DFT results

Crystal	Space group	Theory	As EFG V$_{zz}$ [10²¹ V/m²]	η$_Q$(As)	Nuclear quadrupole resonance frequency of arsenic-75 [MHz]	Nuclear quadrupole coupling constant (NQCC) of ⁷⁵As [MHz]
As2O3Te2Cl8	I41/amd	r²SCAN+rVV10	-29.10	0.00	109.4	218.8
RbAlAs$_2$	Fmmm	r²SCAN+rVV10	24.12	0.02	90.7	181.38